1. Ag2SbF8 (C2/m, monoclinic), (010) slab, 7.7-Å-thick slab: PBEsol computed E_gap 0.00 eV
2. In5P3S3 (Pm, monoclinic), zinc-on-indium substitution (Zn_In) (next to 1 P and 3 S), substituted fraction x = 1/15: LDA total spin magnetic moment of the cell 1 μB, largest local spin magnetic moment μ_spin 0.522 μB
3. YRhAl5 (P4/mmm, tetragonal), neutral helium interstitial defect (He_i), relative to the pure elements, supercell of 56 atoms: MACE-MPA-0 (machine-learned potential) defect formation energy 1.04 eV
4. Li3OsO4 (C2/m, monoclinic), (010) slab, 7.2-Å-thick slab: r2SCAN (remark: not the ground state) largest local spin magnetic moment μ_spin 1.329 μB
5. β-LiSn (I41/amd), (001) surface, 17.1 Å film: optPBE-vdW N(E) within ~0.2 eV of E_F 0.416 states/eV per atom
6. La2Y3LuO9 (P3m1, trigonal), neutral lanthanum vacancy (V_La) (site 1 of 2), 45-atom simulation cell: r2SCAN total spin magnetic moment of the cell 3 μB, largest local spin magnetic moment μ_spin 0.425 μB
7. V3Te2 (I4/mmm), sheet, 2 layers: MS-PBEl N(E) within ~0.2 eV of E_F 0.707 states/eV per atom
8. BaZn2AlGe (C2): r2SCAN cell length a 6.218 Å, lattice parameter b 11.29 Å, c 4.339 Å, ρ 5.595 g/cm³, average nearest-neighbor distance ⟨d_NN⟩ 2.768 Å, average distance from Zn to its 4 nearest neighbors 2.629 Å
9. LaPdIn2 (Cmcm, orthorhombic), (001) slab, 11.2-Å-thick slab: r2SCAN work function 3.88 eV
10. ZnSiO3 (Pnma, orthorhombic): WC computed largest energy gap near the Fermi level 3.986 eV, computed energy gap between occupied and unoccupied states 3.986 eV
11. YScSe2 (P-3m1, trigonal), (11-20) slab, 9.5-Å-thick slab: HSE06 work function 2.72 eV
12. SrCoGe2O6 (C2/c, monoclinic), (001) slab, 10.5-Å-thick slab: HSE12 (remark: doubtful: the result may have an error that comes from the set-up or the analysis) largest local spin magnetic moment μ_spin 2.724 μB
13. SrCuNiP2 (I-4m2, tetragonal), (100) slab, 10.0-Å-thick slab: rMS-RPBEl (remark: doubtful: it includes the strain energy of another functional's geometry) surface energy 0.88 J/m2
14. Ca6Pd5Ag (Cmmm, orthorhombic), (010) slab, 14.9-Å-thick slab: r2SCAN work function 2.84 eV
15. Sc3Se (Cmcm, orthorhombic), (001) slab, 12.7-Å-thick slab: vdW-DF3-opt2 work function 3.41 eV
16. Ta2CrCo (P4/mmm): r2SCAN computed E_gap 0.00 eV